Simulation summary

BaP (space group Immm, no. 71) by PBEsol => lowest zone-center optical phonon frequency (negative if imaginary) 51.74 cm⁻¹, κl,avg (300 K) 3.274 W/m-K, isotropic average of the lattice thermal conductivity tensor at 300 K in the absence of isotopic disorder 3.281 W/m-K
ordered In₀.₂₅Ga₀.₇₅As (space group R3m, no. 160) by GFN1-xTB (tight binding) => lowest zone-center optical phonon frequency (negative if imaginary) 23.28 cm⁻¹
Sc₂Ru₃Ir (space group R3̄m, no. 166) by SevenNet-l3i5 (machine-learned potential) => lowest zone-center optical phonon frequency (negative if imaginary) 57.80 cm⁻¹
ordered In₀.₇₅Ga₀.₂₅N (space group P4̄3m, no. 215) by MACE-MPA-0 (machine-learned potential) => lowest zone-center optical phonon frequency (negative if imaginary) 115.5 cm⁻¹
ordered PbZnSe₀.₅S₀.₅Te (space group Pm, no. 6), in the Pb₂Sn₂SeSTe₂ lattice by PET-MAD-S 1.6 (machine-learned potential) (remark: doubtful: a control may not isolate what it is meant to, or may not be quite as described) => lowest zone-center optical phonon frequency (negative if imaginary) 31.67 cm⁻¹
Ba3In2O5Se (space group P4/mmm) by SevenNet-0 (machine-learned potential) => lowest zone-center optical phonon frequency (negative if imaginary) 38.94 cm⁻¹
NbCr₂C₂ (space group R3̄m, no. 166), uniaxial strain ε = +1.5% along [11̄00] by PBEsol => lowest zone-center optical phonon frequency (negative if imaginary) 145.4 cm⁻¹
SrGa₂S₄ (space group I422, no. 97) by r2SCAN+D3(BJ)-ATM => lowest zone-center optical phonon frequency (negative if imaginary) 62.01 cm⁻¹, orientationally averaged electronic relative permittivity εr,∞ 4.869, long-wavelength refractive index n∞ averaged over polarisation directions 2.207, optical birefringence (extraordinary minus ordinary) 0.241